r²SCAN run on monoclinic Y₂MgPtO₆ (space group P2₁/c) finished: d_NN(Pt–O) = 2.02 Å, d_NN(Mg–O) = 2.04 Å, d_NN(Y–O) = 2.24 Å
r²SCAN run on orthorhombic ScCu (space group Cmcm) finished: shortest Cu–Cu bond length = 2.62 Å, d_NN(Sc–Cu) = 2.71 Å